Calculated properties

Calculations on SrZrO3 (perovskite) with vacancy concentrations of 1/8 V_Zr and 2/8 V_O per formula unit (lowest arrangement found, stress-free, space group P1, pseudocubic axes a ≤ b ≤ c) with PBEsol on r2SCAN+rVV10 geometries (remark: not checked against measurements; the perovskite cell is partly reconstructed) yield a mean Sr Born charge Z* parallel to a of 2.50 e, an average Sr Born charge Z* parallel to b of 2.45 e, an average c-axis Born charge of strontium of 2.48 e, a mean Zr Born charge Z* parallel to a of 5.25 e, an average Zr Born charge Z* parallel to b of 5.23 e and an average c-axis Born charge of zirconium of 5.03 e.
Calculations on perovskite SrZrO3 with 1 Ca substituting for Zr and 1 O vacancy per 8 formula units (lowest arrangement found, stress-free, space group P1, pseudocubic axes a ≤ b ≤ c) with PBEsol on r2SCAN+rVV10 geometries (remark: not checked against measurements) yield a mean Sr Born charge Z* parallel to a of 2.59 e, an average Sr Born charge Z* parallel to b of 2.41 e, an average c-axis Born charge of strontium of 2.43 e, a mean Zr Born charge Z* parallel to a of 5.45 e, an average Zr Born charge Z* parallel to b of 5.66 e and an average c-axis Born charge of zirconium of 5.67 e.
With PBEsol on r2SCAN+rVV10 geometries, we obtain for perovskite SrTiO3 with 4 Ca for Sr and 4 Zr for Ti in 8 formula units (one quasi-random cell, stress-free, space group P1, pseudocubic axes a ≤ b ≤ c) (remark: not checked against measurements) a mean Sr Born charge Z* parallel to a of 2.45 e, an average Sr Born charge Z* parallel to b of 2.50 e, an average c-axis Born charge of strontium of 2.57 e, a mean Ca Born charge Z* parallel to a of 2.48 e, an average Ca Born charge Z* parallel to b of 2.52 e and an average c-axis Born charge of calcium of 2.43 e.